Compound & Case & Method & Remark & Defect-induced initial-state O 1s CLS of a single atom at 3.6 Å from the centre of the defect [eV] & Defect-induced initial-state Si 2p CLS of a single atom at 3.6 Å from the centre of the defect [eV] & Defect-induced initial-state O 1s CLS of a single atom at 3.8 Å from the centre of the defect [eV] & Initial-state Si 2p core-level shift (CLS) in binding energy due to the defect for a single atom at 3.8 Å from its centre (lower in value of 2 inequivalent sites there) [eV] & Initial-state Si 2p core-level shift (CLS) in binding energy due to the defect for a single atom at 3.8 Å from its centre (higher in value of 2 inequivalent sites there) [eV] & Defect-induced initial-state Si 2p CLS of a single atom at 3.9 Å from the centre of the defect [eV] \\
\hline
SiO2 on Si(001) & O dangling bond (backed by one Si) with F in place of the O (charge 0; 3.9 Å into the amorphous SiO2 from the interface; nearest its centre are F at 0.0 Å, Si at 1.6 Å and O at 2.6 Å) in a stack & PBEsol on HSE06 geometries & atoms' shifts narrowly missed their lab check; one small model of the interface & -0.06 & 0.13 & 0.09 & -0.05 & 0.12 & -0.02 \\